DFT results

Formula  Symmetry  System  Method  Remark  Result
monoclinic HfO2  P21/c  substitutional Lu on the Hf site, charge 0, spin 1/2, about C1 symmetry, nucleus: Hf with 7 O at 2.04 to 2.20 Å, 2.11 Å from the atom with the most spin  DD-PBE0 on HSE06 geometries  a lower, rearranged state exists  net spin on the atom (in its Voronoi cell) -0.015 electrons
4H-SiC  P63mc  pair made of substitutional Al on the Si site and substitutional Cl on the C site, 4H polytype, charge -1, spin 1/2, on the hexagonal site of C and the quasi-cubic site of Si, about C1 symmetry, nucleus: Si with 3 C at 1.83 to 1.84 Å, 1 Cl at 2.47 Å and 1 Si at 2.63 Å, with the most spin  DFT-HSE06  -  net spin on the atom (in its Voronoi cell) 0.324 electrons; net s spin on the atom (in its PAW sphere) 0.016 electrons; net p spin on the atom (in its PAW sphere) 0.132 electrons; net d spin on the atom (in its PAW sphere) 0.017 electrons